formula; symmetry; theory; result
tungsten digermanide (WGe2); #70; DFT-r2SCAN; volume 15 Å³/atom
LaInCN2O2; P3m1; vdW-DF3-opt1; electron effective mass 0.74 m_e
PdPt7Si4; #121; MACE-MPA-0 (machine-learned potential); volume 16 Å³/atom
ordered PbSi1.5Ge1.5; #8; DFT-r2SCAN; "mean distance from Si to its 4 nearest neighbours 2.510 Å; mean distance from Ge to its 4 nearest neighbours 2.522 Å"